## amorphous In-Ga-Zn oxide (In:Ga:Zn = 3:2:1), O atom (bonded to 2 In and 1 Ga; 3.81 Å from the defect) at an O vacancy holding one H (charge -1; as H on metal; the missing O was bonded to 2 In, 1 Ga and 1 Zn; nearest metals Ga at 2.1 Å, In at 2.1 Å, Zn at 2.5 Å, In at 2.5 Å and In at 3.6 Å)
DFT (r2SCAN) results
remark: such values missed their lab check; a learned potential made the glass; metals trap two of the electrons, and in HSE06 such forms are almost never as stable as charge +1; includes a lasting rearrangement of the glass
¹⁷O quadrupole coupling constant (C_Q): 5.49 MHz
EFG asymmetry parameter η: 0.43

## protonolysis reaction Sc(NH2)Cl2(g) + NH3(g) → Sc(NH2)2Cl(g) + HCl(g)
ωB97X-D3(BJ) results
length of the new scandium–nitrogen bond in the first reaction product: 1.97 Å
MBO(Sc–N) for the new bond in the first product: 1.04
Hirshfeld partial charge on the Sc atom of the first product: 0.74 e
r(H–Cl) for the bond formed in the second product: 1.28 Å
MBO(H–Cl) for the new bond in the second product: 0.99

## wurtzite beryllium oxide, F-for-O substitution (FO), charge -1, atom: O with 3 Be at 1.57 Å, 5.1 Å from the defect
r2SCAN ΔSCF results
remark: such values missed their lab check
change in oxygen 1s binding energy from its perfect-crystal value: -1.71 eV
initial-state term of ΔEB(O 1s) (defective minus perfect crystal): -1.67 eV
final-state term of the O 1s CLS (referenced to the defect-free bulk): -0.04 eV

## monoclinic HfO2 (P21/c), Si on Hf's site next to W on Hf's site, net spin 2 μB at charge 0 and 1 μB at charge -1, in a metastable form at charge -1
DFT (r2SCAN) results
remark: the host also self-traps holes; such values missed their lab check
free-to-bound emission linewidth at 0 K (hole capture in charge state -1): 0.47 eV

## MgO (Fm-3m), N on O's site next to a vacancy of Mg, charge 0, spin 1/2, about Cs symmetry, nucleus: Mg with 5 O at 2.03 to 2.16 Å and 1 N at 2.21 Å, 2.21 Å from the atom with the most spin, mean of 2 alike
hybrid DFT (HSE06) results
remark: this charge is never the stable one; the isotropic part lacks core polarization
²⁵Mg A-tensor eigenvalue closest to zero: 2.47 MHz
magnesium-25 hyperfine interaction along the principal axis of second-strongest coupling: 2.88 MHz
largest-magnitude principal value of the ²⁵Mg hyperfine tensor: 2.96 MHz

## amorphous SiO2/amorphous InGaZnO4 heterostructure, O atom (bonded to 2 Si at 1.63 Å with an angle of 131°; 4.9 Å from the defect's centre; 5.5 Å into the amorphous SiO2 from the other interface) at an O vacancy (charge 0; 3.0 Å into the amorphous SiO2 from the interface) in a stack
HSE06 ΔSCF results
remark: atoms' shifts narrowly missed their lab check; one small model of the interface; includes this model's interface dipole
O 1s XPS peak shift toward higher binding energy from the average position inside the amorphous InGaZnO4 before the defect is introduced: 1.50 eV

## Pd2Si (P-62m), Fe2P-type structure, in shear on (0001) along [-12-10], other stresses relaxed
RPBE results
shear component of the Cauchy stress at an imposed shear strain of 1.4%: 1.26 GPa
shear component of the Cauchy stress at an imposed shear strain of 3.5%: 3.11 GPa
shear component of the Cauchy stress at an imposed shear strain of 7%: 5.88 GPa
shear component of the Cauchy stress at an imposed shear strain of 10.5%: 7.68 GPa
shear component of the Cauchy stress at an imposed shear strain of 12.2%: 8.31 GPa
shear component of the Cauchy stress at an imposed shear strain of 14%: 8.74 GPa

## V_O near the interfaces of a Hf0.5Zr0.5O2/SiO2 bilayer on Si(001), 1.1 Å into the amorphous Hf0.5Zr0.5O2 from interface 2, the first interface of SiO2 with Hf0.5Zr0.5O2, at a site bonded to 1 Hf + 2 Zr
TASK results
remark: one site in one model; shallow levels aren't counted; a lower structure may be missing
preferred charge state for a Fermi level at the Si valence-band edge: 2 e
q(EF = EC), Si: 0.00 e